Task: estimate the BEEF-vdW on rev-vdW-DF2 geometries result for an ordered monolayer of the phosphonic acid C11H23O3P (R-PO(OH)2 → RPO3H* + ½ H2, R = undec-10-enyl) on bare Ni(111) (3.85 molecules per nm², 1 per cell) (remark: not checked against measurements; uncertain by about 0.2 μB).
Answer: ΔM_spin of the FM slab upon adsorption 0.2 μB per molecule